First-principles data

| formula | space group | system | functional | remark | result | observed |
|---|---|---|---|---|---|---|
| rhombohedral GaCrO3 | R3c | - | r²SCAN | - | mh* (harmonic average over directions) 2.952 m₀; largest on-site spin moment 2.906 Bohr magnetons | - |
| Ba3Ti2O7 | Fmm2 | - | PBE | doubtful | mh* (harmonic average over directions) 1.361 m₀ | - |
| 24R-silicon carbide | - | - | PBE | - | mh* (harmonic average over directions) 0.611 m₀ | SiC (6H, P63mc): hole mass = 1 m_e (single overall value) |
| Cs2TiCl6 | Fm-3m | at 4.5 GPa | PBE | doubtful | mh* (harmonic average over directions) 1.523 m₀ | - |
| tetragonal Na2SbNbO6 | P4/mmm | - | SCAN | - | mh* (harmonic average over directions) 1.562 m₀ | - |
| tetragonal HgSc2S4 | P-42m | - | LDA | - | mh* (harmonic average over directions) 1.460 m₀ | - |
| ordered WS1.5Se0.5 | - | sheet, -1% in-plane biaxial strain | GFN1-xTB (tight binding) | - | mh* (harmonic average over directions) 0.728 m₀; energy difference ΔE with respect to the unstrained lattice 2.578 meV atom⁻¹; mean in-plane stress (σxx + σyy)/2 (negative in compression) -1.404 N/m | - |
| rhombohedral CdPtH6 | R-3 | P = 1.5 GPa | PBEsol | doubtful | mh* (harmonic average over directions) 0.397 m₀ | - |